According to revPBE+SOC, TaMoW2CN3 (space group P3m1) (remark: doubtful: it includes the strain energy of another functional's geometry) has a ΔE_f of -0.3 eV atom⁻¹.